Simulation summary

crystal, system, functional, remark, result
SiO2-covered Si(001) (model #3), "Si atom (bonded to 1 F at 1.59 Å, 1 O at 1.62 Å and 2 Si at 2.33 to 2.36 Å; bonded to the added F; 0.8 Å into the Si from the interface) at a Si dangling bond (backed by two Si and one O) with added F (charge 0; 0.2 Å into the Si from the interface) in a stack", r²SCAN ΔSCF on HSE06 geometries, atoms' shifts narrowly missed their lab check; one small model of the interface; the frozen core made Si's shifts 12% too large in test molecules, core-level Si 2p binding-energy shift (relative to the mean line inside the Si without the defect) 2.02 eV
beta-Si3N4, "Au(i) center, charge +1, atom: Si with 4 N at 1.71 to 1.78 Å, 2.7 Å from the defect", PBEsol ΔSCF on r²SCAN geometries, such values missed their lab check; the frozen core may make Si's shifts 10 to 20% too large, core-level Si 2p binding-energy shift (relative to the perfect crystal) 0.65 eV